crystal; case; method; remark; result
AlCl3* dissociation to AlCl2* + Cl* on the RhAl(110) surface exposing both Al and Rh; -; RPBE//rev-vdW-DF2; it probably has a faster way to split; "transition-state energy relative to the adsorbed reactant 0.06 eV; apparent activation barrier, referenced to the gas-phase reactant -0.89 eV"
gaseous O2; name: oxygen; binary-encounter-Bethe (BEB) theory on Hartree-Fock orbitals with an ωB97M-V threshold; "not checked against measurements; its ionization threshold is unsure"; position of the maximum in the electron ionisation cross-section 109 eV